Al on Si's site next to Si on N's site in β-Si3N4 (space group P63/m) (charge +1, spin 1/2, on the N site with 3 Si at a mean 1.73 Å, about C1 symmetry, nucleus: N with 2 Si at 1.68 to 1.71 Å and 1 Al at 1.79 Å, 2.67 Å from the atom with the most spin) was studied in r2SCAN on HSE06 geometries (remark: this charge is never the stable one; in a test radical the isotropic part was over 25% off the all-electron value), where its isotropic hyperfine parameter A_iso of ¹⁴N equals 29.2 MHz and its ¹⁴N dipolar HFCC A_dip (A∥ = A_iso + 2A_dip) equals 5.34 MHz.
The ligand transfer O* + NbCl5 → O-NbCl4* + Cl*, which hands Cl to a top Mg atom (originally bonded to 5 O) on bare MgO(100) (1.41 nm² cell) was studied in r2SCAN+rVV10 (remark: the saddle may be that of another motion), where its TS Bader partial charge on the reacting Mg atom equals 1.75 e, its TS Bader partial charge on the reacting O atom equals -1.28 e, its TS Bader partial charge on the reacting Nb atom equals 2.49 e and its TS Bader partial charge on the reacting Cl atom equals -0.87 e.
InSb (space group F-43m) doped with 4.5×10²⁰ cm⁻³ Ga occupying 3.12% of the In sublattice (periodically arranged neutral impurities, cell dimensions from r2SCAN+rVV10 for the undoped crystal, no spin-orbit interaction) was studied in LAK on r2SCAN geometries (remark: not checked against measurements), where its free carriers per dopant in the host bands equals 0.00.
a layer of atomic H on the ferromagnetic Ni(111) surface (H areal density 10.5 atoms nm⁻²) was studied in RPBE on rescaled rev-vdW-DF2 geometries (remark: the same calculation in rev-vdW-DF2 missed its lab check on pure metals), where its mean E_ads per H vs. ½ H2(g), negative = exothermic equals -0.40 eV.
A silicon-for-hafnium substitution neighboring a silicon-for-hafnium substitution in ferroelectric orthorhombic hafnium(IV) oxide (charge +1, spin 1/2, about C1 symmetry, nucleus: Hf with 7 O at 2.09 to 2.26 Å, 3.71 Å from the atom with the most spin) was studied in r2SCAN on HSE06 geometries (remark: a lower, rearranged state exists; the electron may be partly the host's own; the isotropic part lacks core polarization), where its A_iso(¹⁷⁷Hf) equals -5.32 MHz and its ¹⁷⁷Hf anisotropic hyperfine parameter b (A∥ = a + 2b) equals 0.22 MHz.
Within r2SCAN molecular dynamics, the recoil ejection of Ga(OH2) from the surface of initially bare amorphous InGaZnO4, then with 12.0 HCl per nm² added (outward-normal kick to Ga(OH2) (4× Ga-O surface bonds, Ga at −6.90 Å relative to the highest atom), 1.16 nm² cell area, 0 K, one trajectory, 20.41 eV recoil, fragment comprising the kicked atoms and ligands that remained bound to them, less any that dissociated) (remark: may be off, as the trajectory didn't conserve energy well; a learned potential made the glass) is found to have a spin moment integrated in the departing fragment's atomic spheres at 8 fs of 0.00 μ_B, a spin moment integrated in the departing fragment's atomic spheres at 16.69 fs of 0.00 μ_B, a spin moment integrated in the departing fragment's atomic spheres at 25.59 fs of 0.00 μ_B, a spin moment integrated in the departing fragment's atomic spheres at 36.77 fs of 0.00 μ_B, a spin moment integrated in the departing fragment's atomic spheres at 50.63 fs of 0.12 μ_B and a spin moment integrated in the departing fragment's atomic spheres at 63.56 fs of 0.00 μ_B.
An O atom (neighbours Ga at 1.80 Å (which has 4 O), Ga at 1.81 Å (4 O); 1.99 Å from the defect) at an O vacancy (charge 0; the missing O was bonded to 2 In and 1 Ga; nearest metals In at 1.7 Å, In at 1.7 Å, Ga at 2.6 Å, Ga at 3.1 Å and Ga at 3.3 Å) in a-InGaO (In:Ga = 2:1) (1 eV broadening applied, energy calibrant: measured ZnO peak) was studied in r2SCAN with a full core hole (remark: such values missed their lab check; a learned potential made the glass; it may ionize in a larger cell), where its leading-edge position of the O K-edge XAS at σ_abs = 0.25 Mb equals 531.72 eV, its O K-edge XAS centroid (528–548 eV) equals 538.58 eV, its O K-edge NEXAFS peak position (1st of 3) equals 534.6 eV, its E_peak (O K-edge XAS, 2nd of 3 peaks) equals 537.3 eV and its oxygen K-edge NEXAFS peak position (3rd peak out of 3) equals 544.7 eV.
a shorted capacitor of wurtzite Al0.67Sc0.33N (0001) between Ti-ended TiN(111) electrodes (8 cation planes thick, ordered alloy with zigzag chains of the rarer cation, rock-salt TiN strained to fit the film, single domain, with Al in place of the metal of the electrode's first plane at its top interface, polarized toward the top interface) was studied in LDA on r2SCAN+rVV10 geometries (remark: not checked against measurements; the electrode is strained by up to 5.6%), where its top-interface electron Schottky barrier shift with respect to the unmodified interface equals -0.18 eV.